Calculations on Bi replacing Te (next to 4 Hg) in Hg$_{4}$Zn$_{2}$Se$_{3}$Te$_{3}$ (space group Pm) (1 in 6) with DFT-LDA (remark: doubtful: the moment doesn't fit the electron count, so bands are partly filled on this k-mesh) yield a theoretical energy gap between occupied and unoccupied states of 0.000 eV.

With r2SCANh, we obtain for CaCuW$_{2}$O$_{8}$ (space group P$\bar{1}$) a theoretical energy gap between occupied and unoccupied states of 2.405 eV and a maximum local spin moment of 0.736 μB.

With DFT (PBEsol), we obtain for I replacing Se in Fr$_{3}$TeSe (space group P3) (1 in 6) a theoretical energy gap between occupied and unoccupied states of 0.000 eV.

With DFT (PBEsol), we obtain for Zn replacing Cu in CuInSSe (space group I2$_{1}$2$_{1}$2$_{1}$) (1 in 8) a theoretical energy gap between occupied and unoccupied states of 0.000 eV.

Calculations on Sb substituting for S in HgIn4P4S (space group R3m) (1 in 4) with DFT (PBEsol) (remark: doubtful: the moment doesn't fit the electron count, so bands are partly filled on this k-mesh) yield a theoretical energy gap between occupied and unoccupied states of 0.000 eV.

Calculations on Zn replacing In in InGa$_{5}$S$_{6}$ (space group P3m1) (1 in 4) with HSE06+D3(BJ) (remark: doubtful: the k-mesh, or the interpolation on it, may be too coarse) yield a theoretical energy gap between occupied and unoccupied states of 0.109 eV.

With r2SCAN+D3(BJ), we obtain for In replacing Au in ordered K$_{1.5}$Na$_{0.5}$AuBi (space group Pm) (1 in 8) a theoretical energy gap between occupied and unoccupied states of 0.000 eV.

With DFT (PBEsol), we obtain for In replacing Mg (next to 3 Se and 1 Te) in Mg$_{2}$Cd$_{4}$Se$_{3}$Te$_{3}$ (space group Cm) (1 in 6) a theoretical energy gap between occupied and unoccupied states of 0.000 eV.

Calculations on the neutral Si vacancy (site 8 of 11) in ordered Ge$_{0.3125}$Si$_{0.6875}$ (space group Cm) (32-atom cell) with BEEF-vdW yield a theoretical energy gap between occupied and unoccupied states of 0.000 eV.

Calculations on P substituting for S (site 5 of 5) in Hf2Zr2S5Se3 (space group P3m1) (1 in 15) with HSE06+D3(BJ) yield a theoretical energy gap between occupied and unoccupied states of 0.000 eV.

Calculations on a neutral F interstitial in ferroelectric LiNbO3 (space group R3c) (40-atom cell) with sX-LDA yield a theoretical energy gap between occupied and unoccupied states of 3.000 eV, a total magnetic moment per cell of 1 μB and a maximum local spin moment of 0.627 μB.

Calculations on the neutral O vacancy (site 2 of 2) in Pb$_{2}$CoTeO$_{6}$ (space group C2/m) (30-atom cell) with DFT (PBEsol) yield a theoretical energy gap between occupied and unoccupied states of 0.035 eV.

Calculations on CaRu$_{2}$O$_{6}$ (space group P$\bar{3}$1m) with HISS yield a theoretical energy gap between occupied and unoccupied states of 0.024 eV.

With HSE06 hybrid DFT, we obtain for the neutral Ge vacancy (next to 1 Si and 3 Sn) in ordered Sn$_{0.5}$Si$_{0.125}$Ge$_{0.375}$ (space group Pm) (32-atom cell) a theoretical energy gap between occupied and unoccupied states of 0.000 eV.

With optPBE-vdW, we obtain for Cl substituting for Se (site 1 of 3) in Cd3Hg2Se5 (space group Imm2) (20% Cl) a theoretical energy gap between occupied and unoccupied states of 0.000 eV.

With r2SCAN+rVV10+SOC, we obtain for ordered Sn$_{0.25}$Si$_{0.75}$ (space group P$\bar{4}$m2) a theoretical energy gap between occupied and unoccupied states of 0.053 eV.

Calculations on In replacing Zn in stannite CZGeSe (1 in 4) with DFT-LDA yield a theoretical energy gap between occupied and unoccupied states of 0.000 eV.

With TASK, we obtain for indium(II) telluride (InTe) (space group I4/mcm) a theoretical energy gap between occupied and unoccupied states of 0.000 eV.

With r2SCAN meta-GGA, we obtain for Cr replacing Nb in Ba$_{3}$SrNb$_{2}$O$_{9}$ (space group P$\bar{3}$m1) (1 in 4) a theoretical energy gap between occupied and unoccupied states of 0.490 eV.

Calculations on dicesium plutonyl tetrachloride (Cs$_{2}$PuO$_{2}$Cl$_{4}$) (space group C2/m) with HSE06 hybrid DFT yield a theoretical energy gap between occupied and unoccupied states of 2.965 eV and a maximum local spin moment of 2.253 μB.

Calculations on a neutral Hg-on-Cd antisite (next to 3 S and 1 Te) in ordered Cd$_{0.8}$Hg$_{0.2}$S$_{0.6}$Te$_{0.4}$ (space group Cm) (30-atom cell) with r2SCAN meta-GGA yield a theoretical energy gap between occupied and unoccupied states of 0.000 eV.

Calculations on a neutral S-on-Ge antisite (6-fold site) in ordered GeSb$_{2}$S$_{0.5}$Te$_{3.5}$ (space group Cm) (42-atom cell) with r2SCAN+rVV10 yield a theoretical energy gap between occupied and unoccupied states of 0.059 eV.

Calculations on Bi replacing Te in CdHg$_{2}$SeTe$_{2}$ (space group I$\bar{4}$m2) (1 in 10) with HSE06 hybrid DFT (remark: doubtful: the moment doesn't fit the electron count, so bands are partly filled on this k-mesh) yield a theoretical energy gap between occupied and unoccupied states of 0.000 eV, a total magnetic moment per cell of 0.500 μB and a maximum local spin moment of 0.091 μB.

With DFT-LDA, we obtain for SrAgP (space group P63/mmc) a theoretical energy gap between occupied and unoccupied states of 0.141 eV.